Calculated properties

Formula  Case  Theory  Wiberg bond order from Pb to F  Wiberg bond order from Pb to water
[PbF₂(H₂O)](aq)  distorted trigonal pyramidal, singlet  ωB97M-V/SMD//B3LYP-D4 with no outer waters  0.44  0.23